Crystal, Case, Theory, Remark, Result
a-SiO2 with a surface OH coverage of 4.1 per nm², "reaction O-H* + HfCl4 → O-HfCl3* + HCl at a full inhibitor layer of (3-aminopropyl)triethoxysilane (bound by APTES + H* → SiC7H18NO2* + C2H6O; 1.4 per nm²), 1.45 nm² of surface per supercell", HSE06-D3(BJ)//r2SCAN+rVV10, "not checked against measurements; from a constrained structure, not a true saddle; one patch of a glass that a learned potential made; the products lie above the transition state; the slab has a lower form", "energy of the transition state with respect to the separated reactants -0.82 eV; inhibitor-induced shift in transition-state energy (inhibited minus uninhibited surface, each at its best site) -0.08 eV"
"amorphous Si3N4, surface groups: 4.3 NH2/nm² + 4.3 NH/nm²", "reaction N-H* + Ru(EtCp)2 → N-Ru(EtCp)* + EtCpH (Ru(EtCp)2 = bis(ethylcyclopentadienyl)ruthenium) at a full inhibitor layer of acetylacetone (enol) (bound by Hacac + NH2* → C5H7O2* + NH3; 3.4 per nm²), less one molecule per cell,, 1.16 nm² of surface per supercell", r2SCAN+rVV10, not checked against measurements; its edge-sharing tetrahedra may be unusually reactive; one patch of a glass that a learned potential made; the slab has a lower form, "energy of the transition state with respect to the separated reactants 2.55 eV; activation barrier relative to the adsorbed state 3.39 eV; inhibitor-induced shift in transition-state energy (inhibited minus uninhibited surface, each at its best site) 0.93 eV; reaction energy from the separated reactants to the adsorbed products 1.82 eV; reaction energy from the separated reactants to the separated products 2.56 eV"
a-TiO2 with a surface OH coverage of 4.1 per nm², "reaction O-[C4H12NSi]* + HfCl4 → O-HfCl3* + [C4H12NSi]Cl* at a full inhibitor layer of bis(dimethylamino)dimethylsilane (bound by SiMe2(NMe2)2 + H* → SiC4H12N* + C2H7N; 2.0 per nm²), less one molecule per cell,, 1.46 nm² of surface per supercell", optB88-vdW//r2SCAN+rVV10, not checked against measurements; a higher saddle may lie on the way; one patch of a glass that a learned potential made, energy of the transition state with respect to the separated reactants -0.28 eV; activation barrier relative to the adsorbed state 1.54 eV
bare Ru(0001) surface, "reaction HfCp2Cl2 → Hf(C5H5)2Cl* + Cl* (HfCp2Cl2 = dichlorobis(cyclopentadienyl)hafnium) at a full inhibitor layer of acetylacetone (enol) (bound by Hacac → C5H7O2* + ½ H2; 2.5 per nm²), 1.57 nm² of surface per supercell", rev-vdW-DF2//r2SCAN+rVV10, "not checked against measurements; from a constrained structure, not a true saddle; the inhibitors move aside, over an unknown barrier; the top may be a constrained point on the way into the layer", "energy of the transition state with respect to the separated reactants 0.09 eV; activation barrier relative to the adsorbed state 0.93 eV; inhibitor-induced shift in transition-state energy (inhibited minus uninhibited surface, each at its best site) 1.81 eV"
pristine TiN(100), "reaction [C5HF6O2]* + MoO2Cl2 → Cl* + [C5HF6O2]MoO2Cl* at a full inhibitor layer of hexafluoroacetylacetone (enol) (bound by Hhfac → C5HO2F6* + ½ H2; 2.8 per nm²), 1.78 nm² of surface per supercell", rev-vdW-DF2//r2SCAN+rVV10, not checked against measurements; its electronic state is in doubt, energy of the transition state with respect to the separated reactants 2.40 eV; activation barrier relative to the adsorbed state 2.68 eV
bare Mo(110) surface, "reaction MoCp2H2 → MoH(C5H5)2* + H* (MoCp2H2 = bis(cyclopentadienyl)dihydridomolybdenum) at a full inhibitor layer of aniline (bound by aniline → C6H6N* + ½ H2; 2.6 per nm²), 1.54 nm² of surface per supercell", optB88-vdW//r2SCAN+rVV10, "not checked against measurements; a spectator ligand has slipped on or left its metal; from a constrained structure, not a true saddle; the inhibitors move aside, over an unknown barrier", "energy of the transition state with respect to the separated reactants 2.44 eV; activation barrier relative to the adsorbed state 3.29 eV; inhibitor-induced shift in transition-state energy (inhibited minus uninhibited surface, each at its best site) 5.19 eV"
bare Cu(111), "reaction [C4H9S]* + Si2Cl6 → Cl* + [C4H9S]Si(SiCl3)Cl2 at a full inhibitor layer of butanethiol (bound by BuSH → C4H9S* + ½ H2; 6.1 per nm²), 1.48 nm² cell", optB88-vdW//r2SCAN+rVV10, "not checked against measurements; a surface atom is drawn up, over an unknown barrier; an inhibitor lifts off the surface, over an unknown barrier; from a constrained structure, not a true saddle", energy of the transition state with respect to the separated reactants 2.18 eV; activation barrier relative to the adsorbed state 2.74 eV
bare W(110) surface, "reaction [C2H5O]* + HfI4 → I* + [C2H5O]HfI3 at a full inhibitor layer of ethanol (bound by EtOH → C2H5O* + ½ H2; 6.7 per nm²), 1.48 nm² of surface per supercell", r2SCAN+rVV10, "not checked against measurements; a lower path may exist; from a constrained structure, not a true saddle", energy of the transition state with respect to the separated reactants -0.09 eV; activation barrier relative to the adsorbed state 0.53 eV
a-Al2O3 with a surface OH coverage of 7.2 per nm², "reaction O-H* + MoO2Cl2 → O-MoO2Cl* + HCl at a full inhibitor layer of ethanethiol (bound by EtSH + OH* → C2H5S* + H2O; 4.5 per nm²), 1.11 nm² of surface per supercell", optB88-vdW//r2SCAN+rVV10, not checked against measurements; an unconfirmed saddle; one patch of a glass that a learned potential made; the slab has a lower form, energy of the transition state with respect to the separated reactants 0.47 eV; activation barrier relative to the adsorbed state 1.48 eV
"a-SiCN:H (39 at.% H, Si36N22C28H54)", "reaction Si-N + CH3OH → Si-OCH3 + H-N of one molecule with one Si-N bond, one scissile bond of 1.79 Å chosen for a low-energy product, 4 N around the attacked Si, 3 Si around the leaving N at 112° and 127° to the scissile bond", r2SCAN+rVV10, "barely checked against measurements; the glass is a bond-switching model; probably about 0.2 eV too low, to judge by coupled cluster on molecules", transition-state energy relative to the gas-phase molecule and pristine glass 3.26 eV; reaction barrier measured from the molecule's most stable state beside the bond 3.80 eV
a-Ta2O5 with a surface OH coverage of 4.7 per nm², "reaction O-H* + HfCl4 → O-HfCl3* + HCl at a full inhibitor layer of bis(dimethylamino)dimethylsilane (bound by SiMe2(NMe2)2 + H* → SiC4H12N* + C2H7N; 3.1 per nm²), less one molecule per cell,, 1.27 nm² of surface per supercell", rev-vdW-DF2//r2SCAN+rVV10, not checked against measurements; one patch of a glass that a learned potential made; other bonds change too; the slab has a lower form, "energy of the transition state with respect to the separated reactants -0.14 eV; inhibitor-induced shift in transition-state energy (inhibited minus uninhibited surface, each at its best site) 1.00 eV; reaction energy from the separated reactants to the separated products -0.10 eV"
"H-capped silicon (100)-(2×1) surface, one H on each atom of the dimers", "reaction Si-H* + Mo(NMe2)4 → Si-Mo(NMe2)3* + HNMe2 (Mo(NMe2)4 = tetrakis(dimethylamido)molybdenum), 1.18 nm² of surface per supercell", rev-vdW-DF2//r2SCAN+rVV10, r2SCAN+rVV10 missed its lab check on barriers; a higher saddle may lie on the way, energy of the transition state with respect to the separated reactants 0.00 eV
p-OSG (SiCOH) with 2 CH3 per 3 Si (cell composition Si27C18O45H54), "reaction Si-O + HBr → Si-Br + H-O of one molecule with one Si-O bond, typical-bond average, N = 3", PBE0-D3(BJ) on r2SCAN+rVV10 geometries, "barely checked against measurements; the glass is a bond-switching model; probably about 0.2 eV too low, to judge by coupled cluster on molecules", transition-state energy relative to the gas-phase molecule and pristine glass 1.16 eV; reaction barrier measured from the molecule's most stable state beside the bond 1.54 eV
amorphous SiOCN with 11 at.% H (Si40O40N18C10H14 model), "reaction Si-O + HF → Si-F + H-O of one molecule with one Si-O bond, lowest of all such bonds tested", r2SCAN+rVV10, "barely checked against measurements; the glass is a bond-switching model; probably about 0.2 eV too low, to judge by coupled cluster on molecules", transition-state energy relative to the gas-phase molecule and pristine glass 0.09 eV
organosilicate glass (SiCOH) with CH2 as a quarter of its bridges (modelled as Si32C16O48H32), "reaction Si-C + H2O → Si-OH + H-C of one molecule with one Si-C bond, at one 1.86 Å bond picked for a low transition state, with the attacked Si bonded to 3 O and 1 C, and the leaving C to 2 H and 2 Si at angles of 110°, 110° and 112° to the bond", PBE0-D3(BJ) on r2SCAN+rVV10 geometries, "barely checked against measurements; the glass is a bond-switching model; probably about 0.2 eV too low, to judge by coupled cluster on molecules", transition-state energy relative to the gas-phase molecule and pristine glass 1.59 eV; reaction barrier measured from the molecule's most stable state beside the bond 2.10 eV
amorphous hydrogenated silicon-rich nitride (SiN:H) with 13 atomic percent hydrogen (simulation cell Si52N56H16), "reaction Si-N + H2 → Si-H + H-N of one molecule with one Si-N bond, typical-bond average, N = 3", r2SCAN on r2SCAN+rVV10 geometries, "barely checked against measurements; the glass is a bond-switching model; probably about 0.2 eV too low, to judge by coupled cluster on molecules; at some sites the attacked bond doesn't fully break; at some sites a higher saddle may lie on the way", transition-state energy relative to the gas-phase molecule and pristine glass 2.59 eV; reaction barrier measured from the molecule's most stable state beside the bond 2.35 eV
a-HfO2 with a surface OH coverage of 6.7 per nm², "reaction [C5H9O2]* + Hf(NMe2)4 → NMe2* + [C5H9O2]Hf(NMe2)3* (Hf(NMe2)4 = tetrakis(dimethylamido)hafnium) at a full inhibitor layer of pivalic acid (bound by tBuCOOH + OH* → C5H9O2* + H2O; 3.3 per nm²), 1.19 nm² of surface per supercell", optB88-vdW//r2SCAN+rVV10, not checked against measurements; a higher saddle may lie on the way; an unconfirmed saddle; one patch of a glass that a learned potential made, energy of the transition state with respect to the separated reactants 1.07 eV; activation barrier relative to the adsorbed state 1.94 eV
amorphous MoO3 with 4.1 OH per nm² (a model of molybdenum's native oxide), "reaction O-H* + MoCl5 → O-MoCl4* + HCl at a full inhibitor layer of ethanol (bound by EtOH + OH* → C2H5O* + H2O; 3.4 per nm²), 1.46 nm² cell", optB88-vdW//r2SCAN+rVV10, "not checked against measurements; from a constrained structure, not a true saddle; one patch of a glass that a learned potential made; the products lie above the transition state", "energy of the transition state with respect to the separated reactants -0.66 eV; inhibitor-induced shift in transition-state energy (inhibited minus uninhibited surface, each at its best site) -0.22 eV"
"disordered RuO2 layer on Ru(0001), with 3.8 OH per nm² (a model of ruthenium's native oxide)", "reaction Ru(tmm)(CO)3 → Ru(tmm)(CO)2* + CO (Ru(tmm)(CO)3 = tricarbonyl(trimethylenemethane)ruthenium) at a full inhibitor layer of (dimethylamino)trimethylsilane (bound by SiMe3(NMe2) + H* → SiC3H9* + C2H7N; 2.5 per nm²), less one molecule per cell,, 1.57 nm² of surface per supercell", optB88-vdW//r2SCAN+rVV10, "not checked against measurements; from a constrained structure, not a true saddle; its electronic state is in doubt; one patch of a glass that a learned potential made; the true top may be higher", "energy of the transition state with respect to the separated reactants 0.36 eV; activation barrier relative to the adsorbed state 1.00 eV; inhibitor-induced shift in transition-state energy (inhibited minus uninhibited surface, each at its best site) 0.07 eV"
non-crystalline Si2N2O, "reaction Si-N + NH3 → Si-NH2 + H-N of one molecule with one Si-N bond, attack on the Si of an SiN4 unit at one 1.79 Å bond chosen for a low saddle point, leaving N shared by 3 Si at 93° and 156° to that bond", rev-vdW-DF2 on r2SCAN+rVV10 geometries, "barely checked against measurements; a learned potential made the glass; probably about 0.2 eV too low, to judge by coupled cluster on molecules", transition-state energy relative to the gas-phase molecule and pristine glass 0.29 eV; reaction barrier measured from the molecule's most stable state beside the bond 0.55 eV
borosilicate glass with four B to 15 Si (modelled as Si30B8O72), "reaction B-O + H2O → B-OH + H-O of one molecule with one B-O bond, at one 1.36 Å bond picked for a low transition state, with the attacked B bonded to 3 O, and the leaving O to 1 B and 1 Si at an angle of 141° to the bond", PBE0-D3(BJ) on r2SCAN+rVV10 geometries, "barely checked against measurements; the glass is a bond-switching model; probably about 0.2 eV too low, to judge by coupled cluster on molecules", transition-state energy relative to the gas-phase molecule and pristine glass 0.38 eV; reaction barrier measured from the molecule's most stable state beside the bond 0.88 eV